Simulation summary

FeCd2GeO4 (P1) was studied in r2SCAN+U, where its F_vib including zero-point energy at 298 K equals 9 meV per atom.
Within r2SCAN+SOC, CuNi2Mn (I-4m2) is found to have a mL(Mn) with spins along the c direction of 0.017 μB and an orbital moment of Mn for a-axis magnetisation of 0.016 μB.
Within r2SCAN with HSE06 band edges, Ba on La's site in Ba2LaNbO6 (C2/m) (in the growth that favours it most) is found to have a formation energy at the VBM for charge state -1 of 2.40 eV.
CeAgPb (P63mc) was studied in r2SCAN, where its Vzz at the Ag nucleus equals 2.52 ×10²¹ V/m², its silver electric field gradient (EFG) asymmetry parameter equals 0.00, its Vzz at the Pb nucleus equals 11.7 ×10²¹ V/m² and its lead electric field gradient (EFG) asymmetry parameter equals 0.01.